compound & case & method & Mo 3d5/2 BE (vs. E$_F$, one-point calibration to experiment) [eV] & ΔBE(Mo 3d5/2) vs. the substrate peak [eV] \\
\hline
Mo(110), with half a layer of O in threefold hollows (2×1) & surface Mo atom (bonded to O and 10 Mo, and to O of the adsorbate; 1.1 Å below the adsorbate-free surface's top heavy atom) beside intact adsorbed acetone, coverage 0.89 per nm² & RPBE ΔSCF on r2SCAN+rVV10 geometries & 228.17 & 0.28 \\